formula & case & theory & remark & result \\
\hline
methylated amorphous SiO2 (a model of SiOCH), with 2.8 Si-CH3 and 1.4 OH per nm² & reaction [CH3O3S]* + Ru(EtCp)2 → EtCp* + [CH3O3S]Ru(EtCp) (Ru(EtCp)2 = bis(ethylcyclopentadienyl)ruthenium) at a full inhibitor layer of methanesulfonic acid (bound by MeSO3H + OH* → CH3SO3* + H2O; 0.7 per nm²), 1.45 nm² cell, gas at 10 Pa & transition-state theory on rev-vdW-DF2//r²SCAN+rVV10 & not checked against measurements; a higher saddle may lie on the way; from a constrained structure, not a true saddle; one patch of a glass that a learned potential made; the slab may have a lower form; with estimated vibrations & log10 of the site-normalised net rate (s⁻¹) at 150 °C, parallel reactions not considered -41.3; log10 of the site-normalised net rate (s⁻¹) at 250 °C, parallel reactions not considered -33.7; log10 of the site-normalised net rate (s⁻¹) at 350 °C, parallel reactions not considered -28.4 \\
a-HfO2 with an OH site density of 6.7 sites/nm² & reaction MoCl5 → MoCl4* + Cl* at a full inhibitor layer of acetic acid (bound by AcOH + OH* → C2H3O2* + H2O; 6.7 per nm²), less one molecule per cell,, 1.19 nm² supercell, gas pressure 10 Pa & transition-state theory on r²SCAN+rVV10 & not checked against measurements; a higher saddle may lie on the way; an unconfirmed saddle; one patch of a glass that a learned potential made; other bonds change too; the product can fall back, so it assumes a further step that takes 1 s; with estimated vibrations & log10 of the site-normalised net rate (s⁻¹) at 250 °C, parallel reactions not considered -23.6; log10 of the site-normalised net rate (s⁻¹) at 400 °C, parallel reactions not considered -18.8; log10 of the site-normalised net rate (s⁻¹) at 550 °C, parallel reactions not considered -16.9 \\
bare Cu(111) & reaction Ru(tmm)(CO)3 → Ru(CO)3* + tmm* (Ru(tmm)(CO)3 = tricarbonyl(trimethylenemethane)ruthenium) at a full inhibitor layer of 2,2,6,6-tetramethyl-3,5-heptanedione (enol) (bound by Hthd → C11H19O2* + ½ H2; 1.3 per nm²), 1.48 nm² cell, gas at 10 Pa & transition-state theory on r²SCAN+rVV10 & not checked against measurements; from a constrained structure, not a true saddle; the inhibitors move aside, over an unknown barrier; the top may be a constrained point on the way into the layer; with estimated vibrations & log10 of the site-normalised net rate (s⁻¹) at 150 °C, parallel reactions not considered -3.3; log10 of the site-normalised net rate (s⁻¹) at 250 °C, parallel reactions not considered -2.7; log10 of the site-normalised net rate (s⁻¹) at 350 °C, parallel reactions not considered -2.5 \\
Cu2O(100) slab with 5.6 bridge-bonded OH per nm² (native Cu oxide model) & reaction O-H* + MoCp2H2 → O-MoH(C5H5)2* + H2 (MoCp2H2 = bis(cyclopentadienyl)dihydridomolybdenum), 1.43 nm² supercell, gas pressure 10 Pa & transition-state theory on HSE06-D3(BJ)//r²SCAN+rVV10 & r2SCAN+rVV10 missed its lab check on sticking probabilities; a higher saddle may lie on the way; an unconfirmed saddle; with estimated vibrations & log10 of the site-normalised net rate (s⁻¹) at 150 °C, parallel reactions not considered -20.4; log10 of the site-normalised net rate (s⁻¹) at 250 °C, parallel reactions not considered -16.5; log10 of the site-normalised net rate (s⁻¹) at 350 °C, parallel reactions not considered -14.0; log10 of the site-normalised net rate (s⁻¹) at 450 °C, parallel reactions not considered -12.1 \\
a-Si3N4 with 4.3 NH2/nm² and 4.3 NH/nm² & reaction Mo(C6H6)2 → Mo(C6H6)* + C6H6 at a full inhibitor layer of acetylacetone (enol) (bound by Hacac + NH2* → C5H7O2* + NH3; 3.4 per nm²), less one molecule per cell,, 1.16 nm² supercell, gas pressure 10 Pa & transition-state theory on optB88-vdW//r²SCAN+rVV10 & not checked against measurements; a structure isn't fully relaxed; an unconfirmed saddle; an upper limit; assumes that the by-product leaves freely; its edge-sharing tetrahedra may be unusually reactive; one patch of a glass that a learned potential made; the final products' energy is unknown; the slab has a lower form; with estimated vibrations & log10 of the site-normalised net rate (s⁻¹) at 150 °C, parallel reactions not considered -17.3; log10 of the site-normalised net rate (s⁻¹) at 250 °C, parallel reactions not considered -14.1; log10 of the site-normalised net rate (s⁻¹) at 350 °C, parallel reactions not considered -11.8 \\
pristine TiN(100) & reaction BuNH2 → C4H10N* + H* (by C-H scission, with the H going to the surface's N; BuNH2 = butylamine), 1.16 nm² supercell, gas pressure 10 Pa & transition-state theory on r²SCAN+rVV10 & this method missed its lab check on sticking probabilities; the product can fall back, so it assumes a further step that takes 1 s; with estimated vibrations & log10 of the site-normalised net rate (s⁻¹) at 150 °C, parallel reactions not considered -14.0; log10 of the site-normalised net rate (s⁻¹) at 250 °C, parallel reactions not considered -12.9; log10 of the site-normalised net rate (s⁻¹) at 350 °C, parallel reactions not considered -13.0; log10 of the site-normalised net rate (s⁻¹) at 450 °C, parallel reactions not considered -13.1 \\
clean W(110) surface & reaction Ru(tmm)(CO)3 → Ru(tmm)(CO)2* + CO* (Ru(tmm)(CO)3 = tricarbonyl(trimethylenemethane)ruthenium) at a full inhibitor layer of acetic acid (bound by AcOH → C2H3O2* + ½ H2; 7.4 per nm²), less one molecule per cell,, 1.48 nm² supercell, gas pressure 10 Pa & transition-state theory on rev-vdW-DF2//r²SCAN+rVV10 & not checked against measurements; a lower path may exist; an unconfirmed saddle; the inhibitors move aside, over an unknown barrier; with estimated vibrations & log10 of the site-normalised net rate (s⁻¹) at 150 °C, parallel reactions not considered -27.3; log10 of the site-normalised net rate (s⁻¹) at 250 °C, parallel reactions not considered -22.7; log10 of the site-normalised net rate (s⁻¹) at 350 °C, parallel reactions not considered -19.5 \\
a-Al2O3 with an OH site density of 7.2 sites/nm² & reaction MoCl5 → MoCl4* + Cl* at a full inhibitor layer of (dimethylamino)dimethyl(octyl)silane (bound by SiMe2(nOct)(NMe2) + H* → SiC10H23* + C2H7N; 2.7 per nm²), less one molecule per cell,, 1.11 nm² supercell, gas pressure 10 Pa & transition-state theory on r²SCAN+rVV10 & not checked against measurements; energies may be too low, as the slab itself rearranged; from a constrained structure, not a true saddle; in the adsorbed product the ligand only bridges to the surface; one patch of a glass that a learned potential made; the product can fall back, so it assumes a further step that takes 1 s; the slab has a lower form; the top may be a constrained point on the way into the layer; with estimated vibrations & log10 of the site-normalised net rate (s⁻¹) at 250 °C, parallel reactions not considered -5.5; log10 of the site-normalised net rate (s⁻¹) at 400 °C, parallel reactions not considered -7.4; log10 of the site-normalised net rate (s⁻¹) at 550 °C, parallel reactions not considered -8.5 \\
clean Mo(110) surface & reaction [C2H5O]* + Mo(CO)6 → [C2H5O]Mo(CO)5* + CO at a full inhibitor layer of ethanol (bound by EtOH → C2H5O* + ½ H2; 5.9 per nm²), 1.54 nm² supercell, gas pressure 10 Pa & transition-state theory on optB88-vdW//r²SCAN+rVV10 & not checked against measurements; from a constrained structure, not a true saddle; the separated products may be too high; the top may be a constrained point on the way into the layer; with estimated vibrations & log10 of the site-normalised net rate (s⁻¹) at 150 °C, parallel reactions not considered -21.5; log10 of the site-normalised net rate (s⁻¹) at 250 °C, parallel reactions not considered -18.0; log10 of the site-normalised net rate (s⁻¹) at 350 °C, parallel reactions not considered -15.6 \\
clean Ru(0001) surface & reaction Ru(EtCp)2 → C14H17Ru* + H* (by C-H scission; Ru(EtCp)2 = bis(ethylcyclopentadienyl)ruthenium) at a full inhibitor layer of (dimethylamino)trimethylsilane (bound by SiMe3(NMe2) → SiC5H14N* + ½ H2; 1.9 per nm²), 1.57 nm² supercell, gas pressure 10 Pa & transition-state theory on r²SCAN+rVV10 & not checked against measurements; assumes that the H is carried off; from a constrained structure, not a true saddle; the inhibitors move aside, over an unknown barrier; the top may be a constrained point on the way into the layer; with estimated vibrations & log10 of the site-normalised net rate (s⁻¹) at 150 °C, parallel reactions not considered -1.0; log10 of the site-normalised net rate (s⁻¹) at 250 °C, parallel reactions not considered -1.3; log10 of the site-normalised net rate (s⁻¹) at 350 °C, parallel reactions not considered -1.4 \\
a-InGaZnO4 with an OH site density of 6.9 sites/nm² & reaction [C4H9S]* + MoO2Cl2 → Cl* + [C4H9S]MoO2Cl at a full inhibitor layer of butanethiol (bound by BuSH + OH* → C4H9S* + H2O; 5.2 per nm²), less one molecule per cell,, 1.16 nm² supercell, gas pressure 10 Pa & transition-state theory on rev-vdW-DF2//r²SCAN+rVV10 & not checked against measurements; an unconfirmed saddle; one patch of a glass that a learned potential made; the separated products may be too high; the slab has a lower form; with estimated vibrations & log10 of the site-normalised net rate (s⁻¹) at 250 °C, parallel reactions not considered 1.7; log10 of the site-normalised net rate (s⁻¹) at 400 °C, parallel reactions not considered 1.3; log10 of the site-normalised net rate (s⁻¹) at 550 °C, parallel reactions not considered 1.1 \\
amorphous Ta2O5 with 4.7 OH per nm² & reaction [C4H9O3P]H* + Hf(NMe2)4 → [C4H9O3P]Hf(NMe2)3* + HNMe2 (Hf(NMe2)4 = tetrakis(dimethylamido)hafnium) at a full inhibitor layer of butylphosphonic acid (bound by BuPO3H2 + OH* → PC4H10O3* + H2O; 4.7 per nm²), less one molecule per cell,, 1.27 nm² cell, gas at 10 Pa & transition-state theory on r²SCAN+rVV10 & not checked against measurements; one patch of a glass that a learned potential made; the reference layer relaxed to a lower form; the slab has a lower form; with estimated vibrations & log10 of the site-normalised net rate (s⁻¹) at 150 °C, parallel reactions not considered 4.1; log10 of the site-normalised net rate (s⁻¹) at 250 °C, parallel reactions not considered 3.6; log10 of the site-normalised net rate (s⁻¹) at 350 °C, parallel reactions not considered 2.4 \\
H/Si(100)-(2×1) at one H per dimer atom & reaction Si-H* + HfCl4 → Si-HfCl3* + HCl, 1.18 nm² supercell, gas pressure 10 Pa & transition-state theory on r²SCAN+rVV10 & this method missed its lab check on sticking probabilities; with estimated vibrations & log10 of the site-normalised net rate (s⁻¹) at 150 °C, parallel reactions not considered -15.9; log10 of the site-normalised net rate (s⁻¹) at 250 °C, parallel reactions not considered -13.0; log10 of the site-normalised net rate (s⁻¹) at 350 °C, parallel reactions not considered -10.9; log10 of the site-normalised net rate (s⁻¹) at 450 °C, parallel reactions not considered -9.4 \\
amorphous WO3 with 4.1 OH per nm² (a model of tungsten's native oxide) & reaction O-H* + HfCpCl3 → O-HfCl3* + CpH (HfCpCl3 = trichloro(cyclopentadienyl)hafnium), 1.46 nm² cell, gas at 10 Pa & transition-state theory on optB88-vdW//r²SCAN+rVV10 & r2SCAN+rVV10 missed its lab check on sticking probabilities; one patch of a glass that a learned potential made; with estimated vibrations & log10 of the site-normalised net rate (s⁻¹) at 150 °C, parallel reactions not considered 2.3; log10 of the site-normalised net rate (s⁻¹) at 250 °C, parallel reactions not considered 1.7; log10 of the site-normalised net rate (s⁻¹) at 350 °C, parallel reactions not considered 1.0; log10 of the site-normalised net rate (s⁻¹) at 450 °C, parallel reactions not considered 0.6 \\
hydroxylated m-ZrO2(-111) with 4.5 bridging OH/nm² & reaction O-H* + Hf(NMe2)4 → O-Hf(NMe2)3* + HNMe2 (Hf(NMe2)4 = tetrakis(dimethylamido)hafnium) at a full inhibitor layer of bis(dimethylamino)dimethylsilane (bound by SiMe2(NMe2)2 + H* → SiC4H12N* + C2H7N; 2.3 per nm²), less one molecule per cell,, 1.33 nm² supercell, gas pressure 10 Pa & transition-state theory on HSE06-D3(BJ)//r²SCAN+rVV10 & not checked against measurements; with estimated vibrations & log10 of the site-normalised net rate (s⁻¹) at 150 °C, parallel reactions not considered 4.1; log10 of the site-normalised net rate (s⁻¹) at 250 °C, parallel reactions not considered 4.1; log10 of the site-normalised net rate (s⁻¹) at 350 °C, parallel reactions not considered 3.9 \\